Computed values

Calculations on Na2MgSnTe4 in #82 with r²SCAN+rVV10 yield a D_calc of 4.03 g cm⁻³ and a cohesive energy of 2.93 eV atom⁻¹.
With r²SCAN, of the electrons alone, at long wavelengths, we obtain for RbAgSe in #62 a birefringence of 0.331 and a refractive index n of 1.907.
Calculations on RbSbB6O12 in R-3 with HSE06 yield a theoretical bandgap of 6.55 eV.
Calculations on Tl2Sn2Te3 in #12 with r²SCAN+rVV10 yield an average volume per atom of 33.7 Å³/atom.
Calculations on Ba2PtThO6 in Fm-3m with HSE06 yield a theoretical bandgap of 4.15 eV.
Calculations on BaSb4Te3 in #123 (wavelength: 633, thickness: 10) with PBEsol, from the optical spectrum yield a plasma frequency of the conduction electrons of 7.96 eV.
With r²SCAN+rVV10, we obtain for In2(CN2)3 in #12 a heat of formation of -0.05 eV atom⁻¹.
With r2SCAN, we obtain for SrAlSi in #194 a heat of formation of -0.46 eV atom⁻¹.
With r2SCAN, we obtain for titanium diberyllide in #227 a largest atom-resolved magnetic moment of 0.88 μ_B, a saturation magnetisation μ_0M_s of 0.44 T, a spin polarization ratio at the Fermi energy (absolute value) of 43 % and an energy change from FM to the most stable non-FM ordering of 74 meV per magnetic atom.
With LDA, we obtain for AcAl3S6 in #146 a TD-DFT optical penetration depth δp at λ = 30.4 nm of 188.5 nm, a TD-DFT optical penetration depth δp at λ = 58.4 nm of 12.7 nm, a R(30.4 nm) from TDDFT of 0.29 %, a R(58.4 nm) from TDDFT of 9.4 % and an α⁻¹(30.4 nm)/α⁻¹(58.4 nm) of 14.8.
Calculations on potassium hexachloromolybdate(IV) in #139 with r²SCAN+rVV10 yield a magnetic moment per atom of 0.00 μB/atom.
Calculations on AlGeTe in #166 with r²SCAN+D4 yield a theoretical smallest valence-to-conduction band separation at the same k-point of 0.91 eV.
Calculations on niobium tetrachloride in #12 with r²SCAN+D4 yield a magnetic moment per atom of 0.00 μB/atom.
With r2SCAN, we obtain for Y2Pb5Sn in Pmmm a D_calc of 9.73 g cm⁻³, a formation energy ΔEcp relative to the most competing phases of 34 meV per atom, a cohesive energy of 3.57 eV atom⁻¹ and a DOS(EF) of 0.56 per eV per atom.
Calculations on BaIn2Pb2 in #12 with r2SCAN yield an average volume per atom of 33.6 Å³/atom.
With r2SCAN, we obtain for anatase iridium oxide a magnetic moment per atom of 0.06 μB/atom.